Calculations on potassium octahydrotriborate (space group P21/m, No. 11) with DFT-r2SCAN yield a largest phonon frequency in the Brillouin zone of 2562 cm-1, a highest zone-centre LO frequency of 2561 cm-1, an average phonon frequency of 1054 cm-1, a Θ_D from the first moment of the phonon DOS of 2021 K, a width of the widest forbidden frequency range between phonon bands of 808 cm-1 and a zero-point vibrational energy of 195.9 meV per atom.